Calculated properties

Calculations on Ce at the In position in corundum-type In2O3 (sublattice concentration 1/12) with DFT (PBEsol) yield a lattice parameter along the a axis of 5.568 Å, a lattice parameter c of 14.64 Å, an average nearest-neighbor distance at the 6-coordinate dopant site of 2.307 Å and a change in cell volume per atom of 2.493 %.

With DFT (PBEsol), we obtain for a (010) film of TiPtSi2 (about 11 Å thick (on the ordered crystal's own axes)) a lattice parameter along the a axis of 4.021 Å, a cell length b of 5.068 Å, an average nearest-neighbor distance ⟨dNN⟩ of 2.496 Å and a vertical height h between the lowest and highest atoms of 9.741 Å.